compound  space group  method  energy of mixing from Fe and Mn in the P6/mmm structure [meV/atom]
MnFe  P-3m1  PET-OMat-S (machine-learned potential)  -22.70